DFT results

InGaZnO4 (amorphous, low density, 4.75 g/cm³), Ga atom (with a share of the trapped electrons; neighbours O at 1.89, 1.90 and 2.03 Å; nearest metal In at 2.71 Å; 2.91 Å from the defect) at an O vacancy holding one H (charge -1; as H on metal; the missing O was bonded to 2 Ga and 1 Zn; nearest metals Zn at 1.7 Å, Ga at 1.7 Å, Ga at 2.9 Å, Ga at 3.5 Å and In at 3.8 Å) | r2SCAN (remark: a learned potential made the glass; metals trap two of the electrons, and in HSE06 such forms are almost never as stable as charge +1) | gain of s electrons in the atom's sphere (relative to the same atom without the defect) 0.12
O in place of N at the 180° domain wall on (10-10) in wurtzite AlN, the zigzag inversion boundary IDB*, at -2% biaxial strain across the polar axis, charge +1, one defect per 92 Å² of wall, wall moving held flat | r2SCAN on r2SCAN+rVV10 geometries (remark: not checked against measurements; uncorrected for its images' field, which can attract the wall) | barrier for the wall to step through the defect (easier direction) 3.559 eV | barrier for the wall to step through the defect (harder direction) 3.813 eV | highest overall climb for the wall to pass the defect (easier direction) 3.953 eV | highest overall climb for the wall to pass the defect (harder direction) 4.004 eV